Computed values

We ran SCAN+rVV10 on tetragonal C3 Sn5 (No. 121) and found that its volume is 19.9 A^3/atom. When orthorhombic Al5 Sb3 Se3 (No. 25) is calculated with GGA-PBEsol, the volume is 28.0 A^3/atom. We ran Tersoff (force field) on rhombohedral ordered Si0.5Ge0.5 (No. 166) (under biaxial strain of +1.5% in the (0001) plane) and found that its volume is 21.8 A^3/atom. We ran GGA-PBEsol on BaIrGeO6 (P312) (remark: not the ground state; doubtful) and found that its volume is 14.4 A^3/atom. We ran HSEsol on LiAgAl2Te4 (I-4) and found that its volume is 29.4 A^3/atom. We ran GGA-PBEsol on monoclinic Ge1 O4 Sr2 (No. 11) (at a pressure of 6 GPa) and found that its volume is 14.2 A^3/atom. We ran LDA on triclinic Al1 Ga1 In2 S4 (No. 1) and found that its volume is 22.3 A^3/atom. When monoclinic Bi1 La1 Na2 S4 (No. 10) (+1.5% uniaxial deformation along [100]) is calculated with GGA-PBEsol, the volume is 24.3 A^3/atom. We ran r²SCAN on cubic Au1 Ca1 Pt1 Sr1 (No. 216) and found that its volume is 24.1 A^3/atom. When orthorhombic Si2 Sn1 (No. 74) (at a pressure of 0.5 GPa) is calculated with GFN1-xTB (tight binding), the volume is 24.5 A^3/atom. We ran SevenNet-0 (machine-learned potential) on L12 FeCu3 (No. 221) (remark: not the ground state) and found that its volume is 12.1 A^3/atom. When tetragonal Ga1 K1 Te2 (No. 122) is calculated with PET-MAD-S 1.6 (machine-learned potential), the volume is 36.2 A^3/atom.